Formula & Space group & System & Method & Remark & Result \\
\hline
strontium metaniobate & C2/c & (11-1) surface & r²SCAN & - & γ$_{surf}$ 0.70 J m-2 \\
O8 Si1 Zr3 & I-42m & - & AFQMC on cohesion (with the RPA's size correction) & - & cohesive energy from auxiliary-field quantum Monte Carlo 7.337 eV atom⁻¹; ratio of the correlation contribution to the total cohesive energy 31 % \\
scandium iron aluminum germanide (Sc$_{3}$FeAl$_{3}$Ge$_{2}$) & P-62m & - & r²SCAN & - & E$_{form}$ -0.69 eV atom⁻¹ \\
sodium lanthanum magnesium hydride (NaLaMgH$_{6}$) & P3 & - & r²SCAN & - & bulk modulus B$_{0}$ 41 GPa \\
caesium superoxide & C2/m & - & r²SCAN & the magnetic order is undecided & largest atomic magnetic moment 0.32 μ_B; saturation magnetic polarisation J$_{s}$ 0.17 T \\
Co-Al compound CoAl$_{2}$ & Fd-3m & - & PBEsol+DMFT at 600 K with a fixed double counting & - & relative DMFT spectral weight of the magnetic ions at the poorer gap edge (taken as 0 for no gap or a gap set by a wide band) 0.00 % \\
magnesium manganese telluride (MgMnTe$_{2}$) & P-4m2 & transition: Néel & HSE06 fit to orders & - & T_N^MF (HSE06, energy mapping) 159 K; Weiss temperature θ from exchange constants fitted to HSE06 spin-configuration energies -159 K; magnon bandwidth W from a fit to HSE06 energies of magnetic configurations 16 meV; magnon velocity from HSE06 energy mapping 8.5 km/s \\
C2ONSF & Pca21 & - & GW (G0W0 from r2SCAN) & - & calculated electronic band gap 6.84 eV \\